DFT results

At the DFT-r2SCAN level, Ba2CuZn2 (C2/m) shows a volume of 30.1 Å³/atom.